Simulation summary

r2SCAN+U gives tetragonal Ba₃VO₅ [I4/mcm, no. 140] (remark: the magnetic order is undecided) a magnetization M of 0.00 μB per atom.
r2SCAN gives Sc5Hf6N12 [P-3m1] a density ρ of 9.01 g/cm^3, a signed distance to the hull of all other phases (positive above) of 84 meV/atom, an atomisation energy per atom of 7.02 eV per atom and a N(EF) of 0.14 per eV per atom.